| crystal | symmetry | theory | DOS near E_F (about ±0.2 eV) [states/eV per atom] | mean magnitude of the group velocity on the Fermi surface [10⁵ m/s] | spin polarisation of the electronic states near the Fermi level [%] | largest atomic spin magnetic moment [Bohr magnetons] |
|---|---|---|---|---|---|---|
| Fe3Ni | Cmmm, No. 65 | optB86b-vdW | 1.130 | 2.823 | -6.74 | 2.379 |